Computed values

| Formula | Space group | Case | Method | Remark | ⁹³Nb quadrupolar coupling constant (C_Q) [MHz] |
|---|---|---|---|---|---|
| carbon | Fd-3m | substitutional Nb dopant (Nb_C), charge -1, spin 1, about Td symmetry, nucleus: Nb with 12 C at 1.90 to 2.59 Å, part of the defect and with the most spin | PBEsol on HSE06 geometries | not checked against measurements | 0.00 |
| monoclinic HfO2 | P21/c | Nb on Hf's site next to Sr on Hf's site, charge 0, spin 1/2, about C1 symmetry, nucleus: Nb with 7 O at 1.83 to 2.27 Å, part of the defect, 3.87 Å from the atom with the most spin | PBEsol on HSE06 geometries | not checked against measurements; this charge is never the stable one | 85.1 |